Calculated properties

When Hf single atom on pristine InSe monolayer, free-standing (at the saddle point for penetration through the sheet) is calculated with r²SCAN+rVV10, the energy penalty for distorting the sheet is 4.11 eV.

We ran B2GP-PLYP-D3(BJ)//ωB97X-D3(BJ) on the gas-phase ion-pair formation e⁻ + Rh(C5Me5)(CO) → Rh(CO)⁻ + C5Me5⁺ + e⁻ (remark: not checked against measurements; a ground state's spin is unsure) and found that its reaction threshold energy from thermochemistry at 0 K is 8.44 eV.

We ran PBEsol ΔSCF on HSE06 geometries on a Si atom (bonded to 1 F at 1.60 Å, 1 O at 1.64 Å and 2 Si at 2.35 to 2.37 Å; bonded to the added F; 2.7 Å into the Si from the interface) at a regular Si-Si bond with added 2 F (charge 0; 1.1 Å into the Si from the interface) in a stack of (001)Si/SiO₂ structure (model no. 2) (remark: atoms' shifts narrowly missed their lab check; one small model of the interface; the frozen core made Si's shifts 12% too large in test molecules) and found that its Si 2p CLS vs. the same atom with the defect absent is 0.89 eV, its initial-state contribution to the Si 2p core-level shift relative to the same atom without the defect is 0.45 eV and its Si 2p ΔBE, final-state part (with defect minus without, same atom) is 0.44 eV.

When an O atom (bonded to 3 Ga and 1 Zn; to 2 Ga and 1 Zn without the defect; 3.06 Å from the defect) at an O vacancy holding one H (charge -1; as H on metal; the missing O was bonded to 2 Ga and 2 Zn; nearest metals Ga at 1.1 Å, Ga at 1.7 Å, Zn at 2.5 Å, Ga at 3.2 Å and Zn at 3.4 Å) in a-Ga-Zn-O (cation ratio Ga:Zn = 2:1) is calculated with r2SCAN meta-GGA (remark: not checked against measurements; a learned potential made the glass; metals trap two of the electrons, and in HSE06 such forms are almost never as stable as charge +1; includes a lasting rearrangement of the glass; without the cell's charged background, about 0.2 eV higher per unit of positive charge; with the core hole its sign may differ), the O 1s binding energy shift in the initial-state approximation, relative to the O mean in the pristine film is -0.39 eV and the initial-state O 1s core-level binding energy shift relative to the same atom in the defect-free structure is -0.07 eV.

We ran ωB97M-V//ωB97X-D3(BJ) on the fragmentation of an isolated SbO(OH)₂ molecule into SbO(OH)⁻ and OH upon electron attachment (remark: not checked against measurements) and found that its reaction threshold energy from thermochemistry at 0 K is 0.59 eV.

When a Cl atom (in a molecule with no bond to the surface; bonded to Si; accepting an H bond from O) of intact adsorbed SiMe3Cl on amorphous Al₂O₃ surface at a coverage of 7.2 OH per nm² (adsorbate coverage of 0.90 per nm²) is calculated with r²SCAN on r²SCAN+rVV10 geometries (remark: one small patch, and a learned potential made the glass; the surface is metastable, as it has a lower form; at best metastable, as a reacted form is lower), the Bader atomic charge q(Cl) in the electronic ground state is -0.78 e, the Bader charge of Cl with the core hole (hole charge included) is 0.00 e and the number of electrons gained by the adsorbate on core-hole formation from Bader analysis, which overestimates the charge transfer is 0.08.

When the symmetric (302)[010] tilt boundary of a rutile SnO₂ bicrystal is calculated with DFT (PBEsol) (remark: from thin grains and few k-points, so it can be tenths of an eV off; a lower structure may exist), the highest filled level measured from the bulk valence band maximum is 0.02 eV and the lowest unoccupied level relative to the bulk CBM is -0.01 eV.

When wurtzite-structure GaN containing 12.5 at.% beryllium and 12.5 at.% titanium relative to total cations (zero stress, single Ga₃₆Be₆Ti₆N₄₈ SQS, monodomain state) is calculated with DFT-LDA (remark: not checked against measurements), the 33 component of the piezoelectric stress tensor e is 1.21 C/m2, the 31 component of the piezoelectric stress tensor e is -0.45 C/m2, the 15 component of the piezoelectric stress tensor e is -0.22 C/m2 and the e31,f is -0.87 C/m2.

We ran RPBE//rev-vdW-DF2 on splitting of Al(C₂H₅)F₂* into AlF₂* and C₂H₅* on Al-terminated γ-TiAl(110) (remark: this method puts whole depositions too far uphill) and found that its energy of reaction with all species adsorbed separately is 0.45 eV.

We ran LAK + Boltzmann transport with a constant mean free path on SrZnSi (strontium zinc silicide) (P6₃/mmc) (cell and coordinates from the r²SCAN meta-GGA) (remark: the same calculation in r2SCAN missed its lab check; the mean Hall coefficient's sign depends on the scattering that is assumed; may not be converged; so anisotropic that a polycrystal's value can lie far from the mean) and found that its ordinary Hall coefficient R0 at 295 K in a weak field parallel to a (negative for electron-like carriers) is -31.4 ×10⁻¹⁰ m³/C, its ordinary Hall coefficient R0 in the low-field limit (T = 295 K, H ∥ c, negative for electrons) is 4.58 ×10⁻¹⁰ m³/C and its directionally averaged low-field Hall coefficient R0 at T = 295 K is -19.4 ×10⁻¹⁰ m³/C.

We ran rev-vdW-DF2 on solid Zn2(C14H25N2Si)2(Me)2 (C14H25N2Si has SMILES CC(C)C(C)(C)[Si](C)(C)[N-]Cc1ccccn1) (molecular crystal, space group P21/c, Z = 2 in the primitive cell) and found that its average zinc–nitrogen bond length is 2.114 Å, its average zinc–carbon bond length is 1.993 Å, its shortest intermolecular C···H distance is 2.75 Å, its shortest H···H contact between neighboring molecules is 2.26 Å and its shortest C···C contact between neighboring molecules is 3.45 Å.

We ran DFT (PBEsol) on wurtzite-structure GaN containing 4.17 at.% magnesium and 4.17 at.% titanium relative to total cations (zero stress, single Ga₄₄Mg₂Ti₂N₄₈ SQS, homogeneous polarization switching via the nonpolar h-BN-like phase) (remark: the same calculation in r2SCAN+rVV10 missed its lab check; real films switch at far lower fields) and found that its Ec (intrinsic, max. path slope, forward) is 36.3 MV/cm and its intrinsic coercive field for backward switching, from the steepest slope of the energy path is 35.4 MV/cm.